r2SCAN meta-GGA gives a neutral Ga vacancy in GaAl2PAs2 in P3m1 (calculated in a cell of 24 atoms) (remark: doubtful) a net spin moment of the cell of 0.924 μB.
DFT-LDA gives a two-dimensional structure of CdCl2-type NiI2 (1 monolayer) (remark: not the ground state) an ionization energy of 5.28 eV.
DFT-LDA gives 4Hb-TaSe2 in P63/mmc (remark: doubtful: it includes the strain energy of another functional's geometry) a formation energy of -0.81 eV per atom.
PBE+D3(BJ) predicts that KF (110) in Fm-3m (5.6 Å thick film) has an ionization energy of 5.44 eV. In experiments on KF (Fm-3m), the ionisation energy is 10.44 eV (photoelectric threshold).